Within GFN1-xTB (tight binding), a neutral carbon vacancy (next to 4 Si) in tetragonal HfSi4C5 (space group I-4) (supercell of 40 atoms) is found to have a calculated occupied-unoccupied gap of 0.772 eV.
Within HSEsol, a bismuth substitutional on tin (4-fold site) in spinel tritin tetranitride (space group Fd-3m) (substituted fraction x = 1/12) is found to have a calculated occupied-unoccupied gap of 0.000 eV.
Within revPBE+D3(BJ), Bi4P2Te5Se (space group P3m1) is found to have a calculated occupied-unoccupied gap of 0.021 eV.
Within HSE06, nitrogen at a substitutional site in a sheet of carbon (substituted fraction x = 1/32) is found to have a calculated occupied-unoccupied gap of 0.000 eV.
A neutral silicon vacancy (site 4 of 4) in monoclinic Ge2Si (space group Pm) (supercell of 24 atoms) was studied in MS2, where its calculated occupied-unoccupied gap equals 0.000 eV.
A neutral As vacancy in In2PAs (space group P-4m2) (32-atom cell) was studied in revPBE (remark: doubtful: the moment doesn't fit the electron count, so bands are partly filled on this k-mesh), where its calculated occupied-unoccupied gap equals 0.000 eV.
Within HSE06@PBE, the neutral oxygen self-interstitial in monoclinic Ba2BiTaO6 (space group Pm) (supercell of 30 atoms) is found to have a calculated occupied-unoccupied gap of 1.734 eV.
Within optB88-vdW, a neutral tellurium-on-antimony antisite (site 2 of 4) in monoclinic SnGe2Sb6S3Te9 (space group Cm) (supercell of 42 atoms) is found to have a calculated occupied-unoccupied gap of 0.000 eV.
Within B3LYP+D4, N substituting for O (site 2 of 4) in Ag2InGaO4 (space group P-6m2) (12.5% N) (remark: doubtful: the moment doesn't fit the electron count, so bands are partly filled on this k-mesh) is found to have a calculated occupied-unoccupied gap of 0.000 eV, a net magnetic moment of the simulation cell (spin only) of 0.600 μB and a highest spin moment of any atom of 0.485 μB.
Within WC, As substituting for C (site 3 of 8) in 24R-SiC (space group R3m) (12.5% As) is found to have a calculated occupied-unoccupied gap of 0.000 eV.
zinc-blende mercury(II) telluride was studied in PBE, where its calculated occupied-unoccupied gap equals 0.000 eV.
orthorhombic ordered Sn0.125Si0.375Ge0.5 (space group Pmm2) was studied in PBE, where its calculated occupied-unoccupied gap equals 0.185 eV.
Zn substituting for Ga in chalcopyrite CuGaSe2 (space group I-42d) (1 in 8) was studied in PBEsol, where its calculated occupied-unoccupied gap equals 0.000 eV and its calculated widest band gap in the vicinity of the Fermi level equals 0.234 eV. Experiment gives undoped CuGaSe2 (chalcopyrite, I-42d) a band gap of 1.63 eV (298 K, one of two listed values).
Within HSE03, a neutral germanium vacancy (site 6 of 6) in trigonal ordered Sn0.25Si0.25Ge0.5 (space group P3m1) (supercell of 36 atoms) (remark: doubtful: the step to a band edge, which was taken from another method's bands, may not hold here) is found to have a calculated occupied-unoccupied gap of 0.000 eV.
A neutral arsenic-on-gallium antisite (site 2 of 2) in rhombohedral ordered In0.4Ga0.4Al0.2As (space group R3m) (supercell of 40 atoms) was studied in PBEsol, where its calculated occupied-unoccupied gap equals 0.000 eV.
A nitrogen substitutional on oxygen (site 1 of 3) in monoclinic MgSc2GeO6 (space group P21/c) (substituted fraction x = 1/24) was studied in HSE06, where its calculated occupied-unoccupied gap equals 2.974 eV, its net magnetic moment of the simulation cell (spin only) equals 1 μB and its highest spin moment of any atom equals 0.612 μB.
Within LDA, an arsenic substitutional on sulfur in 1T-SnSSe (substituted fraction x = 1/9) is found to have a calculated occupied-unoccupied gap of 0.000 eV.
Within PBEsol, N substituting for Ge (next to 3 Ge and 1 Si) in Ge7Si5 (space group R3) (14.3% N) is found to have a calculated occupied-unoccupied gap of 0.000 eV.
The neutral molybdenum self-interstitial in hexagonal MoSeTe (space group P-6m2) (supercell of 24 atoms) was studied in LDA, where its calculated occupied-unoccupied gap equals 0.000 eV.
Within PBEsol+D3, an antimony substitutional on selenium (next to 1 Hg and 3 Mg) in hexagonal ordered Hg0.5Mg0.5Se (space group P63mc) (substituted fraction x = 1/16) (remark: doubtful: the moment doesn't fit the electron count, so bands are partly filled on this k-mesh) is found to have a calculated occupied-unoccupied gap of 0.000 eV.
hexagonal V2SiN2S2 (space group P-6m2) (biaxially strained by -2.4% in the ordered crystal's own (0001) plane) was studied in PBE, where its calculated occupied-unoccupied gap equals 0.000 eV.
Within SCAN, SnPbS2 (space group P4/mmm) is found to have a calculated occupied-unoccupied gap of 0.047 eV.
Within LDA, Sn substituting for In in InSb (space group I-4m2) (under +1% of biaxial strain in the (001) plane, 25% Sn) is found to have a calculated occupied-unoccupied gap of 0.000 eV.
Within WC, a nitrogen substitutional on carbon (5-fold site) in hexagonal hafnium(IV) carbide (space group P63mc) (substituted fraction x = 1/16) is found to have a calculated occupied-unoccupied gap of 0.000 eV.